First-principles data

trigonal BaCa2I6 (P-31m); TASK; calculated energy difference ΔEg between the smallest direct and fundamental band gaps in TASK: 0.04 eV
monoclinic Ag2C6H3O4SBr·H2O (P21/c), (010)-oriented surface; the study of adsorption in HSE06 (starting from r²SCAN+rVV10's structures); HSE06 adsorption energy of CO: -0.28 eV
orthorhombic InMg2Pt3 (Cmmm); r²SCAN; rigidity modulus: 70 GPa; modulus of elasticity: 183 GPa
tetragonal N5Y4Zr (I4/mmm), (110)-oriented surface; r²SCAN; surface energy per unit area: 1.2 J/m2
trigonal HfMo2O8 (P-31c), neutral V_Mo; r²SCAN+U; change in total supercell magnetisation on introducing a vacancy: 0.00 μB
monoclinic AsSc6Se5 (C2/m); r²SCAN; mass density: 5.00 g/cm³; signed distance to the hull of all other phases (positive above): 13 meV per atom; E_coh: 5.11 eV/atom; N(EF): 0.49 per eV per atom
ZrOs (Pm-3m); r²SCAN; rigidity modulus: 111 GPa; modulus of elasticity: 284 GPa
cubic CuRh2Sb (Fm-3m); r²SCAN+rVV10; degree of current spin polarization (negative when minority-spin dominated): 12 %; rms group velocity of electrons at the Fermi energy: 4.73 10⁵ m/s; min. plasma freq. over all directions: 5.11 eV; resistivity–MFP product: 11.2 10⁻¹⁶ Ω m²; minimum ρλ over the transport axes: 11.2 10⁻¹⁶ Ω m²; resistivity × electron MFP, worst axis: 11.2 10⁻¹⁶ Ω m²
SrIn2Se2S2 (Cccm); r²SCAN+rVV10; mass density: 4.68 g/cm³; signed distance to the hull of all other phases (positive above): 13 meV per atom; E_coh: 3.91 eV/atom
monoclinic AlBi3S6 (P21/m); G0W0 from r²SCAN (with r²SCAN's spin-orbit coupling added); calculated G0W0+SOC direct band gap: 1.86 eV; calculated minimum direct gap minus fundamental gap from G0W0 with spin-orbit coupling: 0.12 eV
cubic TaZn3 (Pm-3m), (100)-oriented surface; r²SCAN; surface energy per unit area: 2.1 J/m2
cubic Ge7Os3 (Im-3m), (211)-oriented surface; r²SCAN; surface energy per unit area: 1.2 J/m2